DFT results

Compound & Symmetry & Case & Theory & Remark & Result \\
\hline
In$_2$AlN$_2$P & Imm2 & (010) surface plane, 10.0 Å thick layer & mBEEF & - & electron work function 3.9 eV \\
Cs$_2$YbCl$_4$ & I4/mmm & - & PBEsol & - & atomic volume 34 Å3/atom \\
HCoOCl & P6$_3$mc & - & optPBE-vdW & doubtful & calculated widest gap in the density of states around E$_F$ 0.882 eV \\
Sc$_6$As$_2$S & C2/m & (110) surface plane, 10.6 Å thick layer & HSE06 & - & density of states N(E) averaged over approximately E$_F$ ± 0.2 eV 0.757 states/eV per atom \\